hexagonal boron nitride, O replacing N neighboring a B vacancy, at the measured lattice, charge -1, spin 1/2, about C2v symmetry, nucleus: B with 3 N at 1.39 to 1.47 Å, 1.39 Å from the atom with the most spin, mean of 2 alike
functional: PBEsol on HSE06 geometries
isotropic ¹¹B hyperfine coupling a: -3.94 MHz
axial ¹¹B hyperfine coupling b (A∥ = a + 2b): 3.21 MHz
quadrupole coupling eQVzz/h of ¹¹B: 3.34 MHz
net spin on the atom (in its Voronoi cell): 0.001 electrons

diamond cubic Si [Fd-3m], Sb on Si's site next to a vacancy of Si, in its lowest form at each charge
functional: DFT-HSE06
remark: the spin is unsure
relaxation volume (charge +1, Fermi level at the valence band top): -6.2 Å³
relaxation volume (charge +1, Fermi level at the conduction band bottom): -9.1 Å³
slope of the formation energy with tensile biaxial strain in the (001) plane (charge +1, Fermi level at the valence band top, minimum over orientations): -29 meV/%
slope of the formation energy with tensile biaxial strain in the (001) plane (charge +1, Fermi level at the valence band top, maximum over orientations): 201 meV/%
slope of the formation energy with tensile strain under uniaxial stress along [110] (charge +1, Fermi level at the valence band top, minimum over orientations): -39 meV/%
slope of the formation energy with tensile strain under uniaxial stress along [110] (charge +1, Fermi level at the valence band top, maximum over orientations): 150 meV/%